Calculations on a defect pair of Mg substituting for Zr and N substituting for O (MgZr–NO) in baddeleyite (O2Zr) (charge 0, spin 1/2, on the O site with 3 Zr at a mean 2.09 Å, about C1 symmetry, nucleus: Zr with 6 O at 2.05 to 2.31 Å and 1 N at 2.26 Å, 2.26 Å from the atom with the most spin) with HSE06 hybrid DFT (remark: the isotropic part is numerically unsure by about 3 MHz; the isotropic part lacks core polarization) yield an a_iso(⁹¹Zr) of 14.6 MHz.